According to DFT (r2SCAN), TaRuRhZn [F-43m] has an elastic constant (C11) of 373 GPa, an elastic constant (C12) of 184 GPa and an elastic constant (C44) of 130 GPa. At the r2SCAN+U level, Mg2MnNb2O8 [C2/c] shows an elastic constant (C44) of 75.7 GPa, an elastic constant (C55) of 57.2 GPa, an elastic constant (C66) of 51.1 GPa, an elastic constant (C15) of -10.6 GPa, an elastic constant (C25) of -1.7 GPa and an elastic constant (C35) of -22.7 GPa.